| Compound | Symmetry | System | Theory | Remark | Defect formation energy [eV] |
|---|---|---|---|---|---|
| Ba4ScNb3O12 | Im-3m | neutral Nb vacancy, 40-atom cell, from the pure elements | HSE06 | doubtful: it includes the strain energy of another functional's geometry | 5.58 |
| Mg3Y3Rh2Zn | P31m | neutral Mg vacancy, 27-atom cell, from the pure elements | HSE06 | doubtful: it includes the strain energy of another functional's geometry | 0.39 |
| Ra₂CaPtO₆ | Fm3̄m | neutral Ra on the Ca site (Ra_Ca), pure-element reservoirs, 40-atom supercell | r2SCAN | - | 4.17 |
| Nb₃WMo₂ | Cmmm | neutral Nb on the Mo site (Nb_Mo), pure-element reservoirs, 24-atom supercell | HSE06 | doubtful: it includes the strain energy of another functional's geometry | 0.26 |
| CaZn2 | P63/mmc | neutral Zn vacancy (6-fold site), 36-atom cell, Zn-rich | PBEsol | - | 1.56 |
| LaGeI | P-3m1 | neutral Ge interstitial, 24-atom cell, from the pure elements | r2SCAN-L | doubtful: it includes the strain energy of another functional's geometry | 2.40 |
| Zr₄InGeN₂ | P6̄m2 | neutral vacant N site (Va_N), pure-element reservoirs, 32-atom supercell | r2SCAN+SOC | - | 4.37 |
| KLi2F3 | I4/mmm | neutral Li vacancy, 54-atom cell, from the pure elements | r2SCAN+D3(BJ) | - | 7.06 |
| Ga₆AlP₃As₄ | Cm | neutral vacant As site (Va_As) (site 1 of 4), pure-element reservoirs, 42-atom supercell | HSE06 | doubtful: it includes the strain energy of another functional's geometry | 3.74 |
| In₃GaAl₄P₈ | Pm | neutral vacant P site (Va_P) (site 2 of 8), pure-element reservoirs, 32-atom supercell | LDA | doubtful: it includes the strain energy of another functional's geometry | 3.72 |
| Sc₄Ga₃Si | Pmm2 | neutral vacant Si site (Va_Si), pure-element reservoirs, 32-atom supercell | r2SCAN+SOC | - | 2.83 |
| Sc₃Ge₄ | Cmcm | neutral Ge on the Sc site (Ge_Sc) (8-fold site), 42-atom simulation cell, Sc-rich chemical potentials | HSE06 | doubtful: it includes the strain energy of another functional's geometry | 5.15 |
| Ga₆AlAsSb₆ | Imm2 | neutral Al on the Sb site (Al_Sb) (site 3 of 3), pure-element reservoirs, 28-atom supercell | MACE-MPA-0 (machine-learned potential) | - | 1.18 |
| AgPd₂AuO₄ | P2/m | neutral vacant Pd site (Va_Pd) (4-fold site), pure-element reservoirs, 24-atom supercell | OFR2 | doubtful: it includes the strain energy of another functional's geometry | 2.34 |
| Ga₅Al₃P₂As₆ | Pm | neutral vacant Ga site (Va_Ga) (site 2 of 5), pure-element reservoirs, 32-atom supercell | HSE06 | doubtful: it includes the strain energy of another functional's geometry | 4.30 |
| Pt₃Cu₂Al₃ | P4mm | neutral Cu on the Al site (Cu_Al) (next to 6 Al, 4 Cu and 2 Pt), pure-element reservoirs, 32-atom supercell | optB88-vdW | doubtful: it includes the strain energy of another functional's geometry | 0.11 |
| RhZn₂Al₆ | P31m | neutral Zn on the Al site (Zn_Al) (13-fold site), pure-element reservoirs, 27-atom supercell | PET-OMat-S (machine-learned potential) | - | 0.06 |
| Ba2CdH6 | I4/mmm | neutral H vacancy (2-fold site), 36-atom cell, from the pure elements | HSE06 | doubtful: it includes the strain energy of another functional's geometry | 0.80 |
| PdCuZnAl | P4mm | neutral Al-on-Pd antisite, 32-atom cell, from the pure elements | PET-OMAD-S (machine-learned potential) | - | 1.40 |
| InCdTiCl₆ | P312 | neutral vacant Cl site (Va_Cl), pure-element reservoirs, 27-atom supercell | r2SCAN | - | 2.96 |
| Sc₆ReO₁₂ | R3̄ | neutral vacant O site (Va_O) (3-fold site), pure-element reservoirs, 38-atom supercell | r2SCAN+D3(BJ)-ATM | doubtful: it includes the strain energy of another functional's geometry | 4.26 |
| Cu₆TaVTe₈ | P4̄m2 | neutral Ta on the Te site (Ta_Te) (next to 3 Cu and 1 Ta), pure-element reservoirs, 32-atom supercell | PET-OMat-S (machine-learned potential) | - | 5.00 |
| TiMo₆Co | C2/m | neutral Ti on the Mo site (Ti_Mo) (next to 2 Co, 10 Mo and 2 Ti), pure-element reservoirs, 24-atom supercell | SevenNet-l3i5 (machine-learned potential) | - | -0.76 |
| Hf₅S₅Se₃Te₂ | Cm | neutral Te on the Se site (Te_Se) (site 3 of 3), pure-element reservoirs, 30-atom supercell | optB88-vdW | doubtful: it includes the strain energy of another functional's geometry | 0.97 |